First-principles data

* gas-phase reaction Al(CH3CH(CH2)CH3)2(CH3) → Al(CH3CH(CH2)CH3)(CH3)2 + CH3CHCH2: PBE0-D3(BJ) (remark: the same calculation in ωB97M-V missed its lab check on main-group barriers) one-step enthalpy of activation, 298 K 143.2 kJ mol⁻¹, Eyring activation entropy at 298 K and 1 bar (single step) -17 J/(mol K)
* SiOH on Si-terminated hexagonal MoSi2(10-11): rev-vdW-DF2 (remark: this method missed its lab check) formation energy E_f with respect to gaseous H2O, SiH4 and H2 -1.64 eV
* bare W(110) as against amorphous HfO2 with 6.7 × 10¹⁴ OH/cm², initial uptake of tetrakis(dimethylamido)hafnium after the inhibitor acetylacetone (enol) (100 Pa; a layer with a one-molecule gap in each cell wherever it stays), at 10 Pa precursor: transition-state theory on optB88-vdW//r2SCAN+rVV10 (no better than guessing on published processes) (remark: r2SCAN+rVV10 missed its lab check on sticking probabilities; first steps on ideal surfaces, not a film's selectivity; one patch of a glass that a learned potential made; the limits are for a further step that takes 1 s or no time; this approach missed its lab check on selectivity; uptake on HfO2 is rough; uptake on W(110) is rough) lower limit of log10 of the uptake-rate ratio W(110)/HfO2 at 150 °C 1.2, lower limit of log10 of the uptake-rate ratio W(110)/HfO2 at 250 °C 0.9, lower limit of log10 of the uptake-rate ratio W(110)/HfO2 at 350 °C 0.7, upper limit of the log10 uptake-rate ratio W(110)/HfO2 at 150 °C 11.9, upper limit of the log10 uptake-rate ratio W(110)/HfO2 at 250 °C 9.6, upper limit of the log10 uptake-rate ratio W(110)/HfO2 at 350 °C 8.0
* Cd interstitial in a-Al2O3, q = +2, cell-to-cell mean: DD-PBE0 on r2SCAN geometries (remark: not checked against measurements; a learned potential made the glass; a lower path may be missing) ΔE‡ for 10 Å migration from the lowest-energy site 3.36 eV
* two-atom system of uncharged Cl and Sb in free space, lowest-energy electronic solution found: scalar-relativistic r2SCAN highest occupied molecular orbital energy at a separation of 2 Å -5.04 eV, highest occupied molecular orbital energy at a separation of 2.2 Å -5.42 eV
* gaseous Se(vinyl)⁺, singlet, rearranged, cation of: vinylselenium: ωB97M-V//ωB97X-D3(BJ) (remark: a ground state's spin is unsure) S–T gap E_triplet − E_singlet (without ZPVE) 0.12 eV
* two-atom system of uncharged F and Re in free space, lowest electronic state found, relative to the separated-atom limit: scalar-relativistic CCSD(T) (remark: not checked against measurements; lacks spin-orbit coupling, which matters here) pair potential V(r) at r = 1.4 Å 3.228 eV, pair potential V(r) at r = 1.5 Å -0.492 eV, pair potential V(r) at r = 1.6 Å -2.599 eV
* wurtzite Al0.67Sc0.33N co-doped with Be on 8.33% of cation sites and O on 8.33% of anion sites, fully relaxed, one Al28Sc16Be4N44O4 SQS, uniform switching through the layered hexagonal (P6_3/mmc) structure: r2SCAN+rVV10 (remark: not checked against measurements) polarization switching barrier 90.9 meV per formula unit, ΔE between final and initial polarization states, E_final − E_initial, with dopants kept on their original sites 4.7 meV per formula unit, Psp (half the switching charge along c) 103.4 μC/cm2
* β-Si3N4(0001) surface with 6.0 NH2 groups and 6.0 NH groups per nm², etch step (*N)2(*NH)SiF + H2O(g) → (*N)2SiF(OH)···*NH2 (H2O adding across the Si-N back bond (to *NH); biaxially strained by -2%), periodic slab with a lateral area of 1.44 nm²: rev-vdW-DF2//r2SCAN+rVV10 (remark: r2SCAN+rVV10 missed its lab check on barriers) Ea (from the adsorbed state) 1.73 eV, ΔE‡ measured from the separated reactants 1.30 eV, reverse activation barrier 0.67 eV
* gallium(III) nitride, Si substituting for Ga complexed with interstitial H, charge 0, Cs symmetry, local vibrational mode: the highest of 11, mainly a stretch of Si-H: RPBE at r2SCAN's lattice harmonic vibrational frequency 1734 1/cm
* bare Ta(110) surface, S atom (in C2H5S; bonded to C, and to 4 Ta of the surface) of reacted EtSH (split into C2H5S (on Ta) and H (on Ta)), surface concentration Γ = 0.81 nm⁻²: RPBE ΔSCF on r2SCAN+rVV10 geometries (remark: its lab check passed, but had no case like this; other products may be lower) Fermi-referenced S 2p3/2 XPS binding energy calibrated to a single measured peak 163.10 eV
* dissociation of adsorbed BH3 into adsorbed BH2 and H on O-precovered Mo(110) (10.7 O atoms per nm²), simulation cell of 1.12 nm² in the surface plane: harmonic transition-state theory on RPBE//rev-vdW-DF2 (remark: the layer has a lower arrangement that the search missed; the barrier may be far too high, as the path may not begin at the reactant's lowest pose; the layer rearranges into a higher form than its reference, and a lower one may exist; the barrier may be too low, as DFT didn't follow the whole path) log₁₀ of the forward rate constant kf (s⁻¹) at 200 °C 3.2, log₁₀ of the forward rate constant kf (s⁻¹) at 300 °C 4.9, log₁₀ of the forward rate constant kf (s⁻¹) at 400 °C 6.2